First-principles data

rhombohedral Ba3Pd2Pt7 (R-3m) | r²SCAN | λ_dip (reflectance): 720 nm | reflectivity at the bottom of the spectral dip: 55 %
MnAuSb (F-43m) | r²SCAN | λ_dip (reflectance): 690 nm | reflectivity at the bottom of the spectral dip: 57 %
cubic TiFeRhGe (F-43m) | r²SCAN | λ_dip (reflectance): 560 nm | reflectivity at the bottom of the spectral dip: 45 %
tetragonal Zr5GaSb2 (I4/mcm) | r²SCAN | λ_dip (reflectance): 410 nm | reflectivity at the bottom of the spectral dip: 38 %
hexagonal TbAgPb (P6_3mc) | r²SCAN | λ_dip (reflectance): 420 nm | reflectivity at the bottom of the spectral dip: 48 %
orthorhombic LaOs2B2 (Fddd) | r²SCAN | λ_dip (reflectance): 430 nm | reflectivity at the bottom of the spectral dip: 41 %
orthorhombic Sr3RhGe3 (Cmcm) | r²SCAN | λ_dip (reflectance): 410 nm | reflectivity at the bottom of the spectral dip: 38 %
Sc4IrCu3 (R-3m) | r²SCAN | λ_dip (reflectance): 400 nm | reflectivity at the bottom of the spectral dip: 32 %